Computed values

r²SCAN+rVV10 run on 8-formula-unit perovskite SrHfO3 cell containing 1 Zn and 2 Ta in place of Hf atoms, lowest-energy configuration in the search, zero-stress geometry, symmetry P-1 (remark: not checked against measurements) finished: effective co-ordination number of zinc = 5.9, largest deviation of Zn from its ideal lattice site = 0.00 Å, average Ta bond length = 1.985 Å, shortest Ta bond length = 1.945 Å, effective co-ordination number of tantalum = 6, largest deviation of Ta from its ideal lattice site = 0.00 Å
r²SCAN+rVV10 run on layered hexagonal ZnO doped with 33.3 cat% Mn, held flat, fully relaxed, single Zn32Mn16O48 SQS finished: ECN(Zn) = 4.5, average bond length of Zn = 2.036 Å, ECN(Mn) = 4.8, average bond length of Mn = 2.104 Å, ECN(O) = 4.5, average bond length of O = 2.058 Å
r²SCAN+rVV10 run on wurtzite ZnO with 16.7% Mn on the cation sublattice, fully relaxed, single Zn40Mn8O48 SQS finished: ECN(Zn) = 4.0, average bond length of Zn = 1.969 Å, ECN(Mn) = 4.0, average bond length of Mn = 2.034 Å, ECN(O) = 4.0, average bond length of O = 1.978 Å